Calculated properties

WRh₇ (space group C2/m)
functional: r²SCAN
formation energy: -0.11 eV per atom

NaAg₇Ga₈Se₈S₈ (space group P1)
functional: r2SCANh
formation energy: -0.68 eV per atom